Within r²SCAN-L, Rh₂ZnB₂ (space group #139) is found to have a density of states within about 0.2 eV of the Fermi energy of 0.251 states/eV per atom.

W₂VMo (space group #225) was studied in BEEF-vdW, where its density of states within about 0.2 eV of the Fermi energy equals 0.473 states/eV per atom and its Fermi-surface average of vF equals 6.681 10⁵ m/s.